Computed values

We ran AM05 on a Se dopant on a Te site in cubic MgPtTe in F-43m (1 of 8 replaced) (remark: doubtful: it includes the strain energy of another functional's geometry) and found that its substitution energy E<sub>sub</sub> is 0.3 eV. We ran DFT (PBEsol) on a Co dopant on a Cu site in tetragonal CuPd<sub>2</sub>Sc in P4/mmm (1 of 8 replaced) and found that its substitution energy E<sub>sub</sub> is 0.1 eV. When a Br dopant on a Se site in trigonal HfPtS<sub>2</sub>Se<sub>2</sub> in P-3m1 (1 of 8 replaced) is calculated with rev-vdW-DF2 (remark: doubtful), the substitution energy E<sub>sub</sub> is 0.4 eV. When a Ba dopant on a Sr site in cubic ordered Sr<sub>0.125</sub>Ca<sub>0.875</sub> in Fm-3m (1 of 4 replaced) is calculated with r²SCAN-L (remark: doubtful: it includes the strain energy of another functional's geometry), the substitution energy E<sub>sub</sub> is 0.2 eV. We ran BEEF-vdW on a Nb dopant on a Hf site in cubic HfSb in P2<sub>1</sub>3 (1 of 16 replaced) (remark: doubtful: it includes the strain energy of another functional's geometry) and found that its substitution energy E<sub>sub</sub> is 0.6 eV. When a Cd dopant on a Sn site (8-fold site) in hexagonal Ga<sub>2</sub>Mn<sub>6</sub>Sn<sub>4</sub>Y in P6/mmm (1 of 12 replaced) is calculated with SCAN+rVV10 (remark: doubtful: it includes the strain energy of another functional's geometry), the substitution energy E<sub>sub</sub> is 0.9 eV. We ran DFT (PBEsol) on Cu substituting for Si in Ir2Si in Pnma (1 in 8) and found that its substitution energy E<sub>sub</sub> is 2.3 eV. When an As dopant on a Ge site (next to 1 Ge, 1 Si and 2 Sn) in monoclinic ordered Sn<sub>0.3</sub>Ge<sub>0.3</sub>Si<sub>0.4</sub> in Cm (1 of 9 replaced) is calculated with DFT (PBEsol), the substitution energy E<sub>sub</sub> is 0.4 eV. When an Ag dopant on a Cd site in orthorhombic CdS<sub>3</sub>Zn<sub>2</sub> in Imm2 (1 of 5 replaced) is calculated with r2SCAN meta-GGA, the substitution energy E<sub>sub</sub> is 2.2 eV. When a Mn dopant on a Fe site in tetragonal FeGa<sub>3</sub> in P4<sub>2</sub>/mnm (1 of 8 replaced) is calculated with SevenNet-0 (machine-learned potential), the substitution energy E<sub>sub</sub> is 0.2 eV. When a F dopant on an O site (site 2 of 3) in monoclinic Bi<sub>3</sub>GaO<sub>6</sub> in P2<sub>1</sub>/c (1 of 24 replaced) is calculated with SevenNet-l3i5 (machine-learned potential), the substitution energy E<sub>sub</sub> is -1.7 eV. We ran HSE06 hybrid DFT on a Li dopant on a Si site (site 2 of 3) in orthorhombic Nb<sub>5</sub>Si<sub>3</sub> in Fmmm (1 of 12 replaced) (remark: doubtful) and found that its substitution energy E<sub>sub</sub> is 2.7 eV. When Zn substituting for Ni (next to 4 Al and 8 Ni) in Ni5Al3 in Cmmm (1 in 20) is calculated with MACE-MPA-0 (machine-learned potential), the substitution energy E<sub>sub</sub> is 0.1 eV. We ran optB88-vdW on a Ga dopant on a Si site (9-fold site) in hexagonal LaNi<sub>6</sub>Si<sub>4</sub> in P-6m2 (1 of 12 replaced) (remark: doubtful: it includes the strain energy of another functional's geometry) and found that its substitution energy E<sub>sub</sub> is 0.5 eV. When a Ni dopant on a Rh site in tetragonal Rh<sub>2</sub>ScSi<sub>2</sub> in I4/mmm (1 of 10 replaced) is calculated with MACE-MPA-0 (machine-learned potential), the substitution energy E<sub>sub</sub> is 0.7 eV. When a Re dopant on a W site (next to 1 S and 5 Se) in triclinic S<sub>3</sub>Se<sub>5</sub>TaW<sub>3</sub> in P1 (1 of 6 replaced) is calculated with r²SCAN+rVV10, the substitution energy E<sub>sub</sub> is 0.9 eV. When a Bi dopant on an Al site in 211 MAX phase AlCNb<sub>2</sub> (1 of 8 replaced) is calculated with DFT (PBEsol), the substitution energy E<sub>sub</sub> is 1.3 eV. When an In dopant on a Si site (site 1 of 5) in trigonal ordered Sn<sub>0.1875</sub>Si<sub>0.3125</sub>Ge<sub>0.5</sub> in P3m1 (1 of 15 replaced) is calculated with MACE-MPA-0 (machine-learned potential), the substitution energy E<sub>sub</sub> is 0.4 eV. We ran r2SCAN meta-GGA on a Sb dopant on a Bi site in rhombohedral BiCl<sub>6</sub>Li<sub>2</sub>Rb in R-3 (1 of 4 replaced) and found that its substitution energy E<sub>sub</sub> is 0.7 eV. When a Sb dopant on a Se site (next to 6 Pb) in monoclinic Pb<sub>3</sub>S<sub>3</sub>Se<sub>2</sub>Sn<sub>2</sub> in Cm (1 of 6 replaced) is calculated with r2SCAN meta-GGA, the substitution energy E<sub>sub</sub> is 1.9 eV. We ran N12 on Ba substituting for Cs in Cs2Li2HfSe4 in C222 (1 in 8) (remark: doubtful: it includes the strain energy of another functional's geometry) and found that its substitution energy E<sub>sub</sub> is 0.7 eV. We ran r²SCAN+SOC on a Si dopant on an Al site in tetragonal AlIn<sub>2</sub>Zr in I4/mmm (1 of 9 replaced) (remark: doubtful: it includes the strain energy of another functional's geometry) and found that its substitution energy E<sub>sub</sub> is 0.1 eV. We ran r²SCAN+rVV10+SOC on a Cd dopant on a Pt site in pyrite-type N<sub>2</sub>Pt (1 of 16 replaced) and found that its substitution energy E<sub>sub</sub> is 2.6 eV. When a Si dopant on a Ge site in hexagonal Ge<sub>3</sub>Ni<sub>5</sub> in P6<sub>3</sub>/mcm (1 of 12 replaced) is calculated with SOGGA (remark: doubtful: it includes the strain energy of another functional's geometry), the substitution energy E<sub>sub</sub> is -0.8 eV.